Calculated properties

1. pristine Ru(0001), dicarbonyl(cyclopentadienyl)cobalt adsorbed on a full inhibitor layer of aniline (bound by aniline → C6H6N* + ½ H2; 1.9 per nm²), less one molecule per cell,, 1.57 nm² cell, gas at 10 Pa: transition-state theory on optB88-vdW//r2SCAN+rVV10 (remark: not checked against measurements; with estimated vibrations) log10(θ) at adsorption-desorption equilibrium for the intact molecule, 250 °C, reactions ignored 0.0
2. a-SiO2 slab with 4.1 surface OH per nm², MoF6 adsorbed on a full inhibitor layer of (dimethylamino)trimethylsilane (bound by SiMe3(NMe2) + H* → SiC3H9* + C2H7N; 2.8 per nm²), less one molecule per cell,, 1.45 nm² cell, gas at 10 Pa: transition-state theory on rev-vdW-DF2//r2SCAN+rVV10 (remark: not checked against measurements; one patch of a glass that a learned potential made; the slab has a lower form; with estimated vibrations) log10(θ) at adsorption-desorption equilibrium for the intact molecule, 400 °C, reactions ignored -9.9
3. pristine (100) surface of TiN, ZrCl4 adsorbed on a full inhibitor layer of butanethiol (bound by BuSH → C4H9S* + ½ H2; 5.6 per nm²), less one molecule per cell,, 1.78 nm² cell, gas at 10 Pa: transition-state theory on rev-vdW-DF2//r2SCAN+rVV10 (remark: not checked against measurements; its electronic state is in doubt; the reference layer relaxed to a lower form; with estimated vibrations) log10(θ) at adsorption-desorption equilibrium for the intact molecule, 250 °C, reactions ignored -10.1
4. amorphous HfO2 with 6.7 OH per nm², methoxo(methyl)bis(methylcyclopentadienyl)hafnium adsorbed on a full inhibitor layer of (dimethylamino)trimethylsilane (bound by SiMe3(NMe2) + H* → SiC3H9* + C2H7N; 2.5 per nm²), 1.19 nm² cell, gas at 10 Pa: transition-state theory on r2SCAN+rVV10 (remark: not checked against measurements; one patch of a glass that a learned potential made; with estimated vibrations) log10(θ) at adsorption-desorption equilibrium for the intact molecule, 250 °C, reactions ignored -7.8
5. a-TiO2 slab with 4.1 surface OH per nm², bis(ethylcyclopentadienyl)ruthenium adsorbed on a full inhibitor layer of butanethiol (bound by BuSH + OH* → C4H9S* + H2O; 2.7 per nm²), 1.46 nm² cell, gas at 10 Pa: transition-state theory on optB88-vdW//r2SCAN+rVV10 (remark: not checked against measurements; one patch of a glass that a learned potential made; with estimated vibrations) log10(θ) at adsorption-desorption equilibrium for the intact molecule, 250 °C, reactions ignored -4.2
6. pristine Mo(110), (diisopropylamino)silane adsorbed, 1.12 nm² cell, gas at 10 Pa: transition-state theory on optB88-vdW//r2SCAN+rVV10 (remark: not checked against measurements) log10(θ) at adsorption-desorption equilibrium for the intact molecule, 250 °C, reactions ignored 0.0
7. amorphous Si3N4 with 4.3 NH2 and 4.3 NH per nm², tricarbonyl(trimethylenemethane)ruthenium adsorbed on a full inhibitor layer of acetic acid (bound by AcOH + NH2* → C2H3O2* + NH3; 4.3 per nm²), 1.16 nm² cell, gas at 10 Pa: transition-state theory on HSE06-D3(BJ)//r2SCAN+rVV10 (remark: not checked against measurements; one patch of a glass that a learned potential made; the slab has a lower form; with estimated vibrations) log10(θ) at adsorption-desorption equilibrium for the intact molecule, 250 °C, reactions ignored -8.0
8. OH-terminated a-WO3 (4.1 OH/nm²) as a model for tungsten native oxide, dichlorobis(cyclopentadienyl)hafnium adsorbed, 1.46 nm² cell, gas at 10 Pa: transition-state theory on rev-vdW-DF2//r2SCAN+rVV10 (remark: not checked against measurements; one patch of a glass that a learned potential made) log10(θ) at adsorption-desorption equilibrium for the intact molecule, 250 °C, reactions ignored -6.1
9. pristine W(110), bis(tert-butylimido)bis(dimethylamido)molybdenum adsorbed on a full inhibitor layer of acetic acid (bound by AcOH → C2H3O2* + ½ H2; 7.4 per nm²), 1.48 nm² cell, gas at 10 Pa: transition-state theory on r2SCAN+rVV10 (remark: not checked against measurements; with estimated vibrations) log10(θ) at adsorption-desorption equilibrium for the intact molecule, 250 °C, reactions ignored -10.1
10. amorphous Al2O3 with 7.2 OH per nm², tetrakis(dimethylamido)hafnium adsorbed on a full inhibitor layer of bis(dimethylamino)dimethylsilane (bound by SiMe2(NMe2)2 + H* → SiC4H12N* + C2H7N; 1.8 per nm²), less one molecule per cell,, 1.11 nm² cell, gas at 10 Pa: transition-state theory on HSE06-D3(BJ)//r2SCAN+rVV10 (remark: not checked against measurements; crowded by its periodic images; one patch of a glass that a learned potential made; the slab has a lower form; with estimated vibrations) log10(θ) at adsorption-desorption equilibrium for the intact molecule, 250 °C, reactions ignored -4.2
11. Cu2O(100) slab with 5.6 bridge-bonded OH per nm² (native Cu oxide model), bis(ethylcyclopentadienyl)ruthenium adsorbed on a full inhibitor layer of acetic acid (bound by AcOH + OH* → C2H3O2* + H2O; 5.6 per nm²), less one molecule per cell,, 1.43 nm² cell, gas at 10 Pa: transition-state theory on rev-vdW-DF2//r2SCAN+rVV10 (remark: not checked against measurements; with estimated vibrations) log10(θ) at adsorption-desorption equilibrium for the intact molecule, 250 °C, reactions ignored -9.4
12. pristine Cu(111), RuO4 adsorbed on a full inhibitor layer of butanethiol (bound by BuSH → C4H9S* + ½ H2; 6.1 per nm²), less one molecule per cell,, 1.48 nm² cell, gas at 10 Pa: transition-state theory on r2SCAN+rVV10 (remark: not checked against measurements; with estimated vibrations) log10(θ) at adsorption-desorption equilibrium for the intact molecule, 250 °C, reactions ignored 0.0
13. AlN(0001), with NH2 on three in four of the top Al atoms and NH3 on the rest, carrying the product of N-H* + Mo(NtBu)2(NMe2)2 → N-Mo(NtBu)2(NMe2)* + HNMe2, H2 adsorbed, 1.00 nm² cell, gas at 10 Pa: transition-state theory on rev-vdW-DF2//r2SCAN+rVV10 (remark: not checked against measurements; the polar slab has an unscreened field; the precursor's own reaction is doubtful) log10(θ) at adsorption-desorption equilibrium for the intact molecule, 250 °C, reactions ignored -6.5